{"formula": "one additional F atom incorporated in an amorphous Mo2C matrix", "case": "in one cell, at the highest saddle of the easiest endless path, with nearby atoms Mo 2.04, Mo 2.06, Mo 2.24, Mo 2.36, Mo 2.49 Å away, without zero-point energy", "xc": "RPBE on rescaled r²SCAN geometries", "remark": "not checked against measurements; an unconverged hop may be higher; for H in metallic glasses such barriers are mostly above the measured ones; a learned potential made the glass", "energy barrier to permeation per permeating atom measured from gas-phase F2 [eV]": 1.05}
{"formula": "one additional O atom incorporated in an amorphous W4N matrix", "case": "in one cell, at the highest saddle of the easiest endless path, with nearby atoms W 1.93, W 1.95, W 2.16, W 2.19 Å away, without zero-point energy", "xc": "RPBE on rescaled r²SCAN geometries", "remark": "not checked against measurements; for H in metallic glasses such barriers are mostly above the measured ones; a learned potential made the glass", "activation energy Q_p for permeation from gaseous triplet O2 on a per-atom basis [eV]": -0.06, "activation energy of the diffusion coefficient [eV]": 1.82}
{"formula": "one additional O atom incorporated in an amorphous W2C matrix", "case": "in one cell, at the highest saddle of the easiest endless path, with nearby atoms W 1.97, W 2.02, C 2.15, W 2.19, W 2.37 Å away, without zero-point energy", "xc": "PBEsol on rescaled r²SCAN geometries", "remark": "not checked against measurements; an unconverged hop may be higher; for H in metallic glasses such barriers are mostly above the measured ones; a learned potential made the glass", "activation energy Q_p for permeation from gaseous triplet O2 on a per-atom basis [eV]": -0.11, "activation energy of the diffusion coefficient [eV]": 1.93}
{"formula": "an extra H atom in amorphous Ru50Ta50", "case": "in one cell, at the highest saddle of the easiest endless path, with nearby atoms Ta 1.79, Ta 1.81, Ta 1.82 Å away, without zero-point energy", "xc": "PBEsol on rescaled r²SCAN geometries", "remark": "the same calculation in r2SCAN missed its lab check on diffusion barriers; for H in metallic glasses such barriers are mostly above the measured ones; a learned potential made the glass", "energy barrier to permeation per permeating atom measured from gas-phase H2 [eV]": 0.11, "activation energy of the diffusion coefficient [eV]": 0.47}
{"formula": "one additional O atom incorporated in an amorphous Ta50N32O18 matrix", "case": "in one cell, at the highest saddle of the easiest endless path, with nearby atoms Ta 1.93, Ta 1.97, Ta 2.30, Ta 2.41 Å away, without zero-point energy", "xc": "DFT-r2SCAN", "remark": "not checked against measurements; the chain of hops may not join up in DFT; exchange with the host's own atoms wasn't searched, and may be easier; for H in metallic glasses such barriers are mostly above the measured ones; a learned potential made the glass", "activation energy Q_p for permeation from gaseous triplet O2 on a per-atom basis [eV]": -2.66, "activation energy of the diffusion coefficient [eV]": 1.78}
{"formula": "one additional C atom incorporated in an amorphous Ta36Si14N50 matrix", "case": "in one cell, at the highest saddle of the easiest endless path, with nearby atoms Si 1.84, Ta 2.03, Ta 2.11, Ta 2.37 Å away, without zero-point energy", "xc": "RPBE on rescaled r²SCAN geometries", "remark": "not checked against measurements; for H in metallic glasses such barriers are mostly above the measured ones; a learned potential made the glass", "activation energy of permeation (per atom, from diamond) [eV]": 2.61, "activation energy of the diffusion coefficient [eV]": 2.47}
{"formula": "an extra H atom in amorphous Cu50Zr50", "case": "in one cell, at the highest saddle of the easiest endless path, with nearby atoms Cu 1.72, Zr 2.03, Zr 2.05, Zr 2.53 Å away, without zero-point energy", "xc": "RPBE on rescaled r²SCAN geometries", "remark": "the same calculation in r2SCAN missed its lab check on diffusion barriers; for H in metallic glasses such barriers are mostly above the measured ones; a learned potential made the glass", "energy barrier to permeation per permeating atom measured from gas-phase H2 [eV]": -0.04, "activation energy of the diffusion coefficient [eV]": 0.60}
{"formula": "one additional H atom incorporated in an amorphous Ti35Si22N43 matrix", "case": "in one cell, at the highest saddle of the easiest endless path, with nearby atoms Si 1.63, Si 1.82, N 2.33 Å away, without zero-point energy", "xc": "RPBE on rescaled r²SCAN geometries", "remark": "not checked against measurements; for H in metallic glasses such barriers are mostly above the measured ones; a learned potential made the glass", "energy barrier to permeation per permeating atom measured from gas-phase H2 [eV]": 1.30, "activation energy of the diffusion coefficient [eV]": 1.45}
{"formula": "one additional H atom incorporated in an amorphous W2N matrix", "case": "in one cell, at the highest saddle of the easiest endless path, with nearby atoms W 1.88, W 1.91, W 2.01, W 2.36 Å away, without zero-point energy", "xc": "PBEsol on rescaled r²SCAN geometries", "remark": "not checked against measurements; for H in metallic glasses such barriers are mostly above the measured ones; a learned potential made the glass", "energy barrier to permeation per permeating atom measured from gas-phase H2 [eV]": 0.40}
{"formula": "one additional N atom incorporated in an amorphous Ta2N matrix", "case": "single cell, highest saddle point on the lowest-barrier percolation path, Ta neighbors at 1.99, 2.13 and 2.17 Å, no ZPE correction", "xc": "DFT-r2SCAN", "remark": "not checked against measurements; exchange with the host's own atoms wasn't searched, and may be easier; for H in metallic glasses such barriers are mostly above the measured ones; a learned potential made the glass", "energy barrier to permeation per permeating atom measured from gas-phase N2 [eV]": 0.04, "activation energy of the diffusion coefficient [eV]": 2.40}
{"formula": "one additional O atom incorporated in an amorphous W36Si14N50 matrix", "case": "averaged over supercells, no ZPE correction", "xc": "PBEsol on rescaled r²SCAN geometries", "remark": "not checked against measurements; for H in metallic glasses such barriers are mostly above the measured ones; a learned potential made the glass", "activation energy Q_p for permeation from gaseous triplet O2 on a per-atom basis [eV]": -0.67, "activation energy of the diffusion coefficient [eV]": 3.21}
{"formula": "an extra O atom in amorphous Ti37Al27C36", "case": "in one cell, at the highest saddle of the easiest endless path, with nearby atoms Al 1.75, Al 1.79, Ti 1.98 Å away, without zero-point energy", "xc": "DFT-r2SCAN", "remark": "not checked against measurements; for H in metallic glasses such barriers are mostly above the measured ones; a learned potential made the glass", "activation energy Q_p for permeation from gaseous triplet O2 on a per-atom basis [eV]": -3.20, "activation energy of the diffusion coefficient [eV]": 1.97}
{"formula": "one additional F atom incorporated in an amorphous Ti35Al15N50 matrix", "case": "in one cell, at the highest saddle of the easiest endless path, with nearby atoms Al 1.82, Ti 2.06, Ti 2.26, Ti 2.30, Ti 2.49, Ti 2.60 Å away, without zero-point energy", "xc": "PBEsol on rescaled r²SCAN geometries", "remark": "not checked against measurements; for H in metallic glasses such barriers are mostly above the measured ones; a learned potential made the glass", "energy barrier to permeation per permeating atom measured from gas-phase F2 [eV]": -1.79, "activation energy of the diffusion coefficient [eV]": 2.87}
{"formula": "an extra O atom in amorphous Ta50C25N25", "case": "in one cell, at the highest saddle of the easiest endless path, with nearby atoms Ta 2.04, Ta 2.08, Ta 2.09 Å away, without zero-point energy", "xc": "RPBE on rescaled r²SCAN geometries", "remark": "not checked against measurements; for H in metallic glasses such barriers are mostly above the measured ones; a learned potential made the glass", "activation energy Q_p for permeation from gaseous triplet O2 on a per-atom basis [eV]": -0.92, "activation energy of the diffusion coefficient [eV]": 2.23}
{"formula": "an extra F atom in amorphous Ti35Si22N43", "case": "in one cell, at the highest saddle of the easiest endless path, with nearby atoms Ti 1.99, Ti 2.00, Si 2.40 Å away, without zero-point energy", "xc": "RPBE on rescaled r²SCAN geometries", "remark": "not checked against measurements; for H in metallic glasses such barriers are mostly above the measured ones; a learned potential made the glass", "energy barrier to permeation per permeating atom measured from gas-phase F2 [eV]": -1.43, "activation energy of the diffusion coefficient [eV]": 2.65}
{"formula": "one additional H atom incorporated in an amorphous Ta4N5 matrix", "case": "in one cell, at the highest saddle of the easiest endless path, with nearby atoms N 1.25, N 1.36, Ta 2.06, Ta 2.40, Ta 2.59 Å away, without zero-point energy", "xc": "RPBE on rescaled r²SCAN geometries", "remark": "not checked against measurements; for H in metallic glasses such barriers are mostly above the measured ones; a learned potential made the glass", "energy barrier to permeation per permeating atom measured from gas-phase H2 [eV]": 1.80, "activation energy of the diffusion coefficient [eV]": 1.78}
{"formula": "one additional H atom incorporated in an amorphous WN matrix", "case": "averaged over supercells, no ZPE correction", "xc": "RPBE on rescaled r²SCAN geometries", "remark": "not checked against measurements; for H in metallic glasses such barriers are mostly above the measured ones; a learned potential made the glass", "energy barrier to permeation per permeating atom measured from gas-phase H2 [eV]": 1.34, "activation energy of the diffusion coefficient [eV]": 1.43}
{"formula": "one additional O atom incorporated in an amorphous WN matrix", "case": "in one cell, at the highest saddle of the easiest endless path, with nearby atoms W 2.02, W 2.10, W 2.16, W 2.28 Å away, without zero-point energy", "xc": "PBEsol on rescaled r²SCAN geometries", "remark": "not checked against measurements; one hop may have a higher saddle; an unconverged hop may be higher; for H in metallic glasses such barriers are mostly above the measured ones; a learned potential made the glass", "activation energy Q_p for permeation from gaseous triplet O2 on a per-atom basis [eV]": -0.21, "activation energy of the diffusion coefficient [eV]": 1.83}